compound	case	method	remark	result
gas-phase reaction InCl2(OCH2CF3) → InCl2 + OCH2CF3	-	a collision-limit estimate on ωB97M-V//PBE0-D3(BJ)	not checked against measurements	upper-limit estimate of log10(k∞ / s⁻¹) at T = 200 °C -13.9; upper-limit estimate of log10(k∞ / s⁻¹) at T = 300 °C -8.0; upper-limit estimate of log10(k∞ / s⁻¹) at T = 400 °C -3.8
Mo(110) at a terrace loading of 3.6 F/nm²	etch step *MoOF + *F → MoOF2(g) (the Mo is an adatom, and takes F from the terrace), 1.12 nm² surface cell	r2SCAN+rVV10	-	molybdenum-fluorine distance in the transition-state geometry, for the bond that forms 2.63 Å; length of the shortest of 3 scissile Mo-F bonds in the transition-state geometry 1.99 Å; Mo–F separation at the saddle point (longest of 3 bonds broken in the reaction) 3.54 Å; lower limit of the imaginary vibrational frequency at the transition state 102 cm⁻¹